Computed values

## BaSr2MgSb2O (space group I4mm)
HSE results
calculated smallest direct gap: 1.401 eV

## Ca2NiO3F (space group P4/nmm)
r2SCAN+rVV10 results
net magnetic moment: 0.1 μB/atom